DFT results

Compound; Case; Theory; Result
the gas-phase oxidative addition Ir(Me-amd)(CO)2 + HI → IrH(Me-amd)I(CO)2; Me-amd: N,N'-dimethylacetamidinate; ωB97X-D3(BJ); "activation entropy at 298 K and 1 bar (from separated reactants, singlet path) -162.1 J/(mol K); zero-point contribution to the activation enthalpy (from separated reactants, singlet path) 5.6 kJ/mol"
the gas-phase ligand exchange BCl2CH2CH3 + Zn(C2H5)2 → BCl(CH2CH3)2 + Zn(C2H5)Cl; -; ωB97X-D3(BJ); "activation entropy at 298 K and 1 bar (from separated reactants, singlet path) -195.4 J/(mol K); zero-point contribution to the activation enthalpy (from separated reactants, singlet path) 3.7 kJ/mol"
gas-phase ligand-exchange reaction SiHCl3 + SiH4 → SiH2Cl2 + SiH3Cl; -; ωB97X-D3(BJ); "activation entropy at 298 K and 1 bar (from separated reactants, singlet path) -130.0 J/(mol K); zero-point contribution to the activation enthalpy (from separated reactants, singlet path) 6.3 kJ/mol"
the gas-phase silylation Ta(N(CH3)2)5 + Si2H6 → Ta(N(CH3)2)4(SiH3) + SiH3N(CH3)2; -; ωB97X-D3(BJ); "activation entropy at 298 K and 1 bar (from separated reactants, singlet path) -230.5 J/(mol K); zero-point contribution to the activation enthalpy (from separated reactants, singlet path) 21.4 kJ/mol"
gas-phase formation of Ir(CH3CH2O)F5 and HF from IrF6 and CH3CH2OH by protonolysis; -; ωB97X-D3(BJ); "activation entropy at 298 K and 1 bar (from separated reactants, quartet path) -127.0 J/(mol K); zero-point contribution to the activation enthalpy (from separated reactants, quartet path) -12.1 kJ/mol"
the gas-phase insertion Pt(MeCp)(CH3)3 + SiHCl → Pt(SiHClCH3)(MeCp)(CH3)2; -; ωB97X-D3(BJ); "activation entropy at 298 K and 1 bar (from separated reactants, singlet path) -198.4 J/(mol K); zero-point contribution to the activation enthalpy (from separated reactants, singlet path) 10.4 kJ/mol"
gas-phase abstraction Al(CH3CH(CH3)O)(CH3)2 + F → Al(CH3CH(CH3)O)(CH2)(CH3) + HF; -; ωB97X-D3(BJ); "activation entropy at 298 K and 1 bar (from separated reactants, doublet path) -141.8 J/(mol K); zero-point contribution to the activation enthalpy (from separated reactants, doublet path) -5.2 kJ/mol"
the gas-phase protolysis WH2Cp2 + CH3CH2OH → WH(CH3CH2O)Cp2 + H2; -; ωB97X-D3(BJ); "activation entropy at 298 K and 1 bar (from separated reactants, singlet path) -161.6 J/(mol K); zero-point contribution to the activation enthalpy (from separated reactants, singlet path) -13.0 kJ/mol"
gas-phase formation of RuO(NH2)3F and HF from RuO(NH2)2F2 and NH3 by protonolysis; -; ωB97X-D3(BJ) (ωB97X-V for some structures); "activation entropy at 298 K and 1 bar (from separated reactants, singlet path) -158.2 J/(mol K); zero-point contribution to the activation enthalpy (from separated reactants, singlet path) 2.2 kJ/mol"
gas-phase formation of BBr2OCH2CH3 and HBr from BBr3 and CH3CH2OH by protonolysis; -; ωB97X-D3(BJ); "activation entropy at 298 K and 1 bar (from separated reactants, singlet path) -163.3 J/(mol K); zero-point contribution to the activation enthalpy (from separated reactants, singlet path) -6.2 kJ/mol"
gas-phase formation of Ga(OH)3 and CH4 from Ga(CH3)(OH)2 and H2O by protonolysis; -; ωB97X-D3(BJ); "activation entropy at 298 K and 1 bar (from separated reactants, singlet path) -148.6 J/(mol K); zero-point contribution to the activation enthalpy (from separated reactants, singlet path) -4.0 kJ/mol"
gas-phase formation of Ti(NH2NH)(CH3)Cl2 and HCl from Ti(CH3)Cl3 and N2H4 by protonolysis; -; ωB97X-D3(BJ); "activation entropy at 298 K and 1 bar (from separated reactants, singlet path) -166.1 J/(mol K); zero-point contribution to the activation enthalpy (from separated reactants, singlet path) -7.6 kJ/mol"
gas-phase insertion pathway from SiH(CH3)3 + SiCl2 to CH3Si(CH3)2SiHCl2; -; ωB97X-D3(BJ); "activation entropy at 298 K and 1 bar (from separated reactants, singlet path) -164.3 J/(mol K); zero-point contribution to the activation enthalpy (from separated reactants, singlet path) 2.5 kJ/mol"
gas-phase protolysis Mo(N(CH3)2)4 + (CH3)3CNH2 → Mo((CH3)3CNH)(N(CH3)2)3 + HN(CH3)2; -; ωB97X-D3(BJ); "activation entropy at 298 K and 1 bar (from separated reactants, singlet path) -196.0 J/(mol K); zero-point contribution to the activation enthalpy (from separated reactants, singlet path) -0.7 kJ/mol"
gas-phase abstraction reaction of O atoms with Si(CH3)4 to give Si(CH2)(CH3)3 and OH; -; ωB97X-D3(BJ); "activation entropy at 298 K and 1 bar (from separated reactants, triplet path) -97.0 J/(mol K); zero-point contribution to the activation enthalpy (from separated reactants, triplet path) -15.7 kJ/mol"
gas-phase metathesis of Mo(CH2CHCH2)4 with SiH3N(CH3)2 yielding Mo(CH2CHCH2)3(N(CH3)2) and SiH3CH2CHCH2; -; ωB97X-D3(BJ); "activation entropy at 298 K and 1 bar (from separated reactants, singlet path) -197.3 J/(mol K); zero-point contribution to the activation enthalpy (from separated reactants, singlet path) 7.6 kJ/mol"